[HSE06] SiO2 on Si(001) under 1.5% biaxial tension, Si dangling bond (backed by three Si, a model of the Pb1 centre) near the interface, 1.1 Å into the Si from interface 1 (remark: one site in one model; one charge is only metastable; this method failed its lab check): transition level above valence band of Si (0/-1) = 1.02 eV, transition level below conduction band of Si (0/-1) = -0.15 eV, transition level above valence band of amorphous SiO2 (0/-1) = 4.54 eV, transition level below conduction band of amorphous SiO2 (0/-1) = 2.94 eV